Calculated properties

PBEsol run on Co2Pt3Ni [C2/m, no. 12], (100) surface, slab thickness = 6.5 Å finished: D(E) averaged from about 0.2 eV below to about 0.2 eV above EF = 1.444 states/eV per atom, spin polarisation of the electronic states near the Fermi level = -70.37 %, maximum spin magnetic moment on a single atom = 1.951 μ_B